Task: estimate the AM05+U result for MgCd2ZnSe4 (space group R3m) (constrained to the MgCd2ZnS4 lattice).
Answer: computed band gap 1.2 eV

Q: What does LMBJ give for MgCdGe2P4 (space group I-4) (constrained to the MgCdSi2P4 lattice)?
A: The computed band gap is 2.0 eV.